First-principles data

crystal  space group  functional  bulk modulus K [GPa]
Ru2Si  I4/mmm  DFT-r2SCAN  288
ScB₃  P6/mmm  DFT-r2SCAN  160
TlPbMn2SeBr5  P21/m  r2SCAN+U+rVV10  27
Cs₂PtSe₁₆  P4̄b2  r2SCAN+rVV10  21
cubic Ca₂Si  -  DFT-r2SCAN  39
KNbMo₂Si₆N₁₂  P6̄2m  DFT-r2SCAN  112
Sr₂PbTi₄SnO₁₂  Pmm2  DFT-r2SCAN  73
LiMgTi2TaC2O3  P3m1  DFT-r2SCAN  177
In3AlGeSiAs4  Pmn21  r2SCAN+rVV10  67
Pt₃AuIn₇Sn  R3m  r2SCAN+rVV10  105
WRh  P4/mmm  DFT-r2SCAN  318
HfSnC₆  P6₃mc  DFT-r2SCAN  28
ScVCrSn  F4̄3m  DFT-r2SCAN  94
Ti₄Ru₇As₆  Im3̄m  DFT-r2SCAN  209
WReO4  P21212  r2SCAN+U  269
MgAl2SiAs4  P-42m  DFT-r2SCAN  71
CuAu-ordered Ga₀.₅Al₀.₅As  P4̄m2  DFT-r2SCAN  74
SrCrO₄  I4₁/a  DFT-r2SCAN  77
Ca4ZnSi7  P3m1  DFT-r2SCAN  61
ZnAlF₅  C2/c  DFT-r2SCAN  67
Lu7ThV5Re2OsB32  Pm  DFT-r2SCAN  227
AgCu2TaTe4  P-42m  r2SCAN+rVV10  32
Mg₁₂GaP₃N₄  P4/mmm  DFT-r2SCAN  94
In₄Te₅  P3̄m1  r2SCAN+rVV10  35
La₃MgO  Pm3̄m  r2SCAN+rVV10  60
IrTeSe  Pnma  r2SCAN+rVV10  104
MgTaN₂  I4₁/amd  DFT-r2SCAN  263
K2ZnV2O7  P-421m  r2SCAN+U  42
LaWB4  Pbam  DFT-r2SCAN  200
SrThP₂  I4₁/amd  r2SCAN+rVV10  75
ScTa₄C₄  I4/m  DFT-PBEsol  250
Nb₂Mo₂SiC₃  P6₃/mmc  DFT-r2SCAN  264